{"compound": "cubic MgO", "space_group": "Fm-3m, #225", "system": "primary Mg recoil, single 61.6 eV recoil along [0.39 -0.47 -1] in a 184-atom cell at 0 K, 6-fold O coordination, launched 32° from the vector to a bonded neighbour, initial line of flight passing 1.1 Å from the O atom 1.8 Å ahead", "method": "r2SCAN molecular dynamics", "number of surviving Mg vacancies": 1, "number of surviving O vacancies": 0.00, "final N_int + N_off-site + N_antisite": 1, "number of replacement atoms (excluding antisites)": 1, "final PKA displacement [Å]": 4.4}